DFT results

| Crystal | Symmetry | Method | Phonon energy below which half of the resistivity at 77 K lies [meV] |
|---|---|---|---|
| YNi4Al intermetallic | Cmmm | DFT-r2SCAN | 16 |
| LaRhSi3 | I4mm | DFT-r2SCAN | 17 |
| ScTe2 | Immm | PBEsol with spin–orbit coupling | 10 |
| YAuAl3 intermetallic | I4mm | PBEsol with spin–orbit coupling | 10 |
| Ca2ZrIr3 intermetallic | P63/mmc | DFT-r2SCAN | 6.9 |
| Ca3Zn3Al intermetallic | Cmcm | DFT-r2SCAN | 14 |
| calcium palladium silicide (CaPd4Si2) | P42/mnm | DFT-r2SCAN | 12 |
| holmium osmium germanide (Ho2OsGe2) | C2/m | DFT-r2SCAN | 11 |
| Hf4BiAsP2 | P-6m2 | PBEsol with spin–orbit coupling | 13 |
| Sc5ZrZn4 | P4/mmm | DFT-r2SCAN | 12 |
| L1₀-ordered AgAu | - | PBEsol with spin–orbit coupling | 10 |
| LaAg2Zn3 | P6/mmm | DFT-r2SCAN | 8.7 |
| zirconium triiodide | P63/mcm | PBEsol with spin–orbit coupling | 7.3 |
| scandium nickel germanide (ScNiGe) | Pnma | DFT-r2SCAN | 15 |
| Sc2PtAuGe2 | P3m1 | DFT-r2SCAN | 9.2 |
| Y2RhIrAl intermetallic | Imm2 | DFT-r2SCAN | 12 |
| BaPdSb2 | Cmcm | DFT-r2SCAN | 8.4 |
| La3Al intermetallic | Pm-3m | DFT-r2SCAN | 6.0 |
| BaZnSn intermetallic | P63/mmc | DFT-r2SCAN | 10 |
| Mg3RhAu2In3 | P-62m | PBEsol with spin–orbit coupling | 6.3 |
| Sc2AsTe | R-3m | DFT-r2SCAN | 17 |
| nickel digermanide | Fm-3m | DFT-r2SCAN | 12 |
| Ti6CN5 | C2/m | DFT-r2SCAN | 25 |
| yttrium nickel germanide (YNi6Ge4) | P-6m2 | DFT-r2SCAN | 15 |